{"formula": "the reaction Zn(C2H5)2* → Zn(C2H5)* + C2H5* on Ir(111) precovered with 1.9 hfac per nm²", "case": "1.61 nm² cell, hfac: hexafluoroacetylacetonate", "xc": "harmonic transition-state theory on rev-vdW-DF2", "remark": "this method missed its lab check on clean surfaces' barriers; may be too fast, as any rise to the separated fragments isn't counted; further bonds break past the saddle", "log10 of the forward rate constant in s⁻¹ (200 °C)": 12.2, "log10 of the forward rate constant in s⁻¹ (300 °C)": 12.2, "log10 of the forward rate constant in s⁻¹ (400 °C)": 12.2, "log10 of the reaction probability per collision from the gas (300 °C, if the layer doesn't block it)": 0.0}
{"formula": "the reaction CH3OH* → CH3O* + H* on Rh(211) precovered with 2.8 CH2CHCH2 per nm²", "case": "1.07 nm² cell", "xc": "harmonic transition-state theory on RPBE//rev-vdW-DF2", "remark": "the reactant is unbound in this method, so this means little", "log10 of the forward rate constant in s⁻¹ (200 °C)": 5.3, "log10 of the forward rate constant in s⁻¹ (300 °C)": 6.5, "log10 of the forward rate constant in s⁻¹ (400 °C)": 7.4}